Hg$_{2}$C$_{2}$P$_{3}$N (P2$_{1}$) by HSE06 (remark: doubtful: it includes the strain energy of another functional's geometry) => E$_{form}$ 0.5 eV atom⁻¹
Y2Se3 (C2/c), on the lattice of Sc2Se3 by GW (G₀W₀@r2SCAN) => computed energy band gap 1.5 eV
Hf$_{4}$SnPN$_{2}$ (P$\bar{6}$m2) by r2SCAN => D$_{calc}$ 11.84 g/cc, average nearest-neighbor distance ⟨d$_{NN}$⟩ 2.406 Å, length of lattice vector a 3.324 Å, lattice parameter c 13.07 Å, mean distance d$_{avg}$ of the 3 nearest atoms from the Hf site 2.273 Å
Ru$_{2}$Ir$_{3}$Ag (P4/mmm) by PBEsol => bulk elastic modulus 292 GPa
ScAgAu (I4mm) by r2SCAN => D$_{calc}$ 10.53 g/cc, average nearest-neighbor distance ⟨d$_{NN}$⟩ 2.870 Å, length of lattice vector a 3.540 Å, lattice parameter c 8.803 Å, mean distance d$_{avg}$ of the 10 nearest atoms from the Sc site 2.905 Å
Mg3Zn2Sn (P4/mmm) by HSE06 => E$_{form}$ -0.1 eV atom⁻¹
Sr2Au3Ge (R-3m), -0.75% biaxial strain in the (0001) plane by MACE-MPA-0 (machine-learned potential) => atomic volume 23 Å³/atom
Ta$_{2}$Si$_{3}$C$_{4}$Ge (I$\bar{4}$m2) by revTPSS (remark: doubtful) => N(E) within ~0.2 eV of E$_{F}$ 0.500 states/eV per atom